{"compound": "tetragonal GaCd2CuSe4", "space_group": "I-42m, tetragonal", "method": "r²SCAN", "modulus of rigidity (G) [GPa]": 21, "Young's modulus (Y) [GPa]": 56}
{"compound": "monoclinic CuBi3O6", "space_group": "P2/m, monoclinic", "method": "r2SCAN+U", "modulus of rigidity (G) [GPa]": 37, "Young's modulus (Y) [GPa]": 97}
{"compound": "tetragonal Ag2CaO4", "space_group": "I41/a, tetragonal", "method": "r²SCAN", "modulus of rigidity (G) [GPa]": 49, "Young's modulus (Y) [GPa]": 129}
{"compound": "orthorhombic ZnSiAsP", "space_group": "I212121, orthorhombic", "method": "r2SCAN+rVV10", "modulus of rigidity (G) [GPa]": 54, "Young's modulus (Y) [GPa]": 134}
{"compound": "rhombohedral BaTiO3", "space_group": "R3m", "experimental value": "BaTiO3 (P4mm): Young's modulus 118 GPa (ceramic, poled); BaTiO3 (tetragonal, P4mm): shear modulus 67 GPa (293 K, polycrystal average from single-crystal data)", "method": "r²SCAN", "modulus of rigidity (G) [GPa]": 52, "Young's modulus (Y) [GPa]": 137}
{"compound": "xanthiosite (nickel orthoarsenate)", "method": "r2SCAN+U", "modulus of rigidity (G) [GPa]": 69, "Young's modulus (Y) [GPa]": 178}
{"compound": "cubic Mn4Cu3SrO12", "space_group": "Im-3, cubic", "method": "r2SCAN+U", "modulus of rigidity (G) [GPa]": 131, "Young's modulus (Y) [GPa]": 327}
{"compound": "tetragonal GaZn2CuS4", "space_group": "I-42m, tetragonal", "method": "r2SCAN+rVV10", "modulus of rigidity (G) [GPa]": 37, "Young's modulus (Y) [GPa]": 97}
{"compound": "tetragonal GaCo4Sr2Si3", "space_group": "P4mm, tetragonal", "method": "GGA-PBEsol", "modulus of rigidity (G) [GPa]": 63, "Young's modulus (Y) [GPa]": 151}
{"compound": "hexagonal GaHf2N", "space_group": "P63/mmc, hexagonal", "method": "r²SCAN", "modulus of rigidity (G) [GPa]": 111.8, "Young's modulus (Y) [GPa]": 276}
{"compound": "cubic Co7Fe", "space_group": "Im-3m, cubic", "method": "r²SCAN", "modulus of rigidity (G) [GPa]": 105, "Young's modulus (Y) [GPa]": 268}
{"compound": "orthorhombic MnCs2S2", "space_group": "Ibam, orthorhombic", "method": "r²SCAN", "modulus of rigidity (G) [GPa]": 8, "Young's modulus (Y) [GPa]": 20}